Simulation summary

* Ca3NbVO8 (space group Cm): CHGNet 0.3.0 (machine-learned potential) (remark: doubtful: the cell and its end members may not have kept one structure) E_mix (ref. Ca3V2O8 and Ca3Nb2O8, both C2/m) 4.706 meV atom⁻¹